{"compound": "Hf2PdCu2", "space_group": "P4/mbm", "system": "cadmium replacing palladium (Cd_Pd), 1-in-6 replacement", "method": "r2SCAN+rVV10", "density of electronic states g(E) within roughly 0.4 eV on either side of the Fermi level [states/eV per atom]": 0.702}
{"compound": "Sc3Ni3LiZn2Al3", "space_group": "Imm2", "method": "vdW-DF2", "density of electronic states g(E) within roughly 0.4 eV on either side of the Fermi level [states/eV per atom]": 0.570, "enthalpy of mixing ΔH_mix from the F-43m end members ScNiZnAl and ScNiLiAl [meV atom⁻¹]": -5.793}